{"formula": "SiO2(101) (α-cristobalite, 4.9 single silanols/nm²)", "case": "band of the skeletal bend at Mo bonded to five C and O (mixed with the skeletal bend at C bonded to Mo and O; one mode per cell) at the reacting site after the step Mo(CO)6 → Mo(CO)5* + CO, 1.6 nm² cell", "xc": "rev-vdW-DF2", "remark": "not checked against measurements; the product may have lower forms", "surface-normal component of the infrared intensity per cell [km/mol]": 16}
{"formula": "Si(001)-(2×1) surface terminated with hydrogen except at the reaction site", "case": "band of the antisymmetric Si-H stretch of SiH3 bonded to Ge (2 modes per cell) at the reacting site after the step SiH3CH3(g) → SiH3* + CH3* (at neighbouring atoms of two dimers in one row (bare Ge and bare Ge)), 2.4 nm² cell", "xc": "r²SCAN+rVV10", "remark": "not checked against measurements; this method's intensities are noisy on Si and Ge, and weak ones by twofold or more; the product may have lower forms", "surface-normal component of the infrared intensity per cell [km/mol]": 11}